rev-vdW-DF2 gives the surface dissociation step Hf(NH3)I3* + * → Hf(NH2)I3* + H* on Hf/N-terminated HfN(100) (remark: this method puts whole depositions too far uphill) a reaction energy with each species adsorbed separately of -1.72 eV.
HSE06-D3(BJ)//r²SCAN+rVV10 with a ωB97M-V cluster correction predicts that the reaction SbH3(g) → SbH2* + H* (dissociative adsorption; SbH2 goes to the Sn atom and H to the Ge atom) at the two atoms of one dimer (bare Ge and bare Sn) on otherwise H-covered Ge(001)-2×1 (2.56 nm² cell) (remark: not checked against measurements; one fragment hasn't reached its own site; other bonds change too) has a ΔE_rxn from the separated reactants to the product of -1.74 eV.